* AuSn₂Bi in R3m, #160: MACE-MPA-0 (machine-learned potential) arithmetic mean of the Voigt and Reuss shear moduli 9.60 GPa, polycrystalline Young's modulus (Hill) 27.09 GPa, stiffness matrix element C11 59.93 GPa, stiffness matrix element C12 44.83 GPa, stiffness matrix element C13 46.13 GPa, stiffness matrix element C33 58.88 GPa
* Zr₅NbAu₂ in P4̄m2, #115: MACE-MPA-0 (machine-learned potential) arithmetic mean of the Voigt and Reuss shear moduli 46.15 GPa, polycrystalline Young's modulus (Hill) 124.2 GPa, highest Γ-point phonon frequency of the simulation cell 179.3 cm-1, energy of mixing ΔE_mix (reference states: Nb₃Au and Zr₃Au, both in space group Pm3̄n) 22.56 meV/atom, Poisson's ratio (Voigt–Reuss–Hill average) 0.346, polycrystalline longitudinal elastic wave velocity vl 4.482 km s⁻¹